## amorphous In-Ga-Zn oxide (In:Ga:Zn = 5:1:3), In atom (bonded to 5 O; 3.08 Å from the defect) at interstitial H (charge -1; as a hydroxyl; nearest metals Zn at 2.6 Å, In at 2.6 Å, Ga at 2.6 Å, Zn at 2.6 Å and Ga at 2.7 Å)
LAK on r2SCAN geometries results
remark: such values missed their lab check, which had only other elements; a learned potential made the glass; it may ionize in a larger cell; metals trap two of the electrons, and in HSE06 such forms are almost never as stable as charge +1; includes a lasting rearrangement of the glass
¹¹⁵In nuclear quadrupole coupling constant (C_Q): -165 MHz

## otherwise bare AlN(10-10) surface, reaction NH3(g) + Cl* → NH2* + HCl(g) (exchange with a surface group; the molecule's H atom bonds to the surface group's Cl atom, and the rest of the molecule stays on the surface) at a surface Al atom, with H bound to one N next to the site, in a cell of 1.23 nm²
HSE06-D3(BJ)//r2SCAN+rVV10 results
remark: its k-points omit Γ, so the gap may be too wide
theoretical band gap of the thin slab before the reaction step (surface states included): 4.08 eV
energy of the slab's highest occupied state with respect to vacuum prior to reaction: -6.60 eV
energy of the slab's lowest unoccupied state relative to the vacuum level before reaction: -2.52 eV
theoretical band gap of the thin slab at the transition state (surface states included): 3.75 eV
theoretical band gap of the thin slab after the reaction step (surface states included, any gas-phase product removed): 3.49 eV
highest occupied level of the slab relative to the vacuum level after the reaction and removal of any gaseous product: -5.68 eV

## zincblende cadmium(II) telluride [No. 216], interstitial F diffusion, path: the lowest for long-range travel, charge -1
PBEsol results
remark: not checked against measurements
minimum eigenvalue of ΔPij = Pij(saddle) − ⟨Pij(ground state)⟩, averaged over orientations, P being the elastic dipole tensor (positive for expansion): -2.5 eV
intermediate principal component of the activation elastic dipole, saddle point minus orientation-averaged ground state (positive if it expands the crystal): -1.9 eV
highest principal value of the activation elastic dipole tensor (saddle point minus orientation-averaged ground state, positive for expansion): 2.7 eV

## CuAu-ordered AlAs2Ga, Ce replacing Al, alloy with an ordered atomic arrangement
r2SCAN with HSE06 band edges results
remark: less sure for a partly filled d or f shell; not checked against measurements
trap level Et − Ev (+/0): 0.28 eV
trap depth Ec − Et (+/0): 1.57 eV